First-principles data

r²SCAN+rVV10 predicts that the (100) surface of Na3S3Sb (#198) has a surface energy of 0.4 J/m2.
r2SCAN gives GeSe2 (#43) a net moment of 0.0 μB/atom.
PBEsol, with HSE06's band energies predicts that Cd2S4Si (#82) (carriers: both) has an electron mobility from full matrix elements, along the best axis of 210 cm²/(V s), an electron mobility in the basal plane, where the crystal is tetragonal, trigonal or hexagonal of 210 cm²/(V s), an electron mobility along c, where the crystal is tetragonal, trigonal or hexagonal of 160 cm²/(V s), a weighted electron mobility, the mobility times the density-of-states mass to the power 3/2 of 26 cm²/(V s), a momentum relaxation time of electrons of 30 fs and a size of the Seebeck coefficient with 10¹⁸ electrons per cm³, by that model of 290 μV/K.
r2SCAN predicts that GaRe2Zr3 (#164) has an energy of formation of -0.4 eV/atom.
r2SCAN predicts that In2OSc4 (#139) has a theoretical band gap of 0.0 eV.
AMSET without the carriers' screening of phonons (r²SCAN's bands fitted to HSE06's, with spin-orbit coupling) predicts that chalcopyrite AlCuTe2 (temperature: 600, bands: hse06, carriers: holes, doping: 19) has a mobility of holes at 600 K by AMSET of 74 cm²/(V s), a mobility of holes at 600 K by AMSET along the second-best axis of 72 cm²/(V s), a share of polar phonons in the pure crystal's scattering of holes at 600 K of 93 %, a rate at which polar phonons scatter holes in the pure crystal at 600 K of 41.0 per ps, a mobility with 10¹⁹ holes per cm³ at 600 K by AMSET of 49 cm²/(V s) and a conductivity with 10¹⁹ holes per cm³ at 600 K by AMSET of 78 S/cm.
r2SCAN predicts that Al3Ba2Si (#25) has a volume of 30 Å³/atom.
G0W0 with spin-orbit coupling gives C2HfN4 (#60) a theoretical band gap of 4.7 eV.
phonons at Γ and the response to a field (r²SCAN) predicts that Zn3Te2Se (Cc) has a static permittivity, as AMSET was given it of 10.3 and a polar phonon's effective energy of 27 meV.
r2SCAN predicts that O8V2W (#8) has a shear modulus of 49 GPa and a Young's modulus of 126 GPa.
HSE06 gives HHgS (#14) a theoretical least direct gap of 2.69 eV.
r²SCAN+rVV10 predicts that the (201) surface of BiNaRh (#62) has a surface energy of 0.8 J/m2.
r²SCAN+U gives KO3 (I4/mcm) a shear modulus of 11 GPa and a Young's modulus of 28 GPa.
r²SCAN+rVV10 with independent particles and HSE06's gap gives Sb2AsS2 (C2/m) (gap: HSE06, wavelength: 589, thickness: 500) a spread of the onset of absorption between polarisations of 0.67 eV, an absorption coefficient at 589 nm of 17.42 per μm, a limiting solar efficiency of a film 500 nm thick of 16.6 % and an electronic permittivity by independent particles of 14.39.
PBEsol predicts that Hf2PdSb3 (#115) has a shear modulus of 40 GPa and a Young's modulus of 107 GPa.
Ziman's formula (on r²SCAN's electron-phonon coupling, with PBEsol's spin-orbit correction) predicts that C2TaW2 (#166) has a rise of the phonon-limited resistivity with temperature at 300 K in r2SCAN, with any correction for spin-orbit coupling of 0.379 % per K.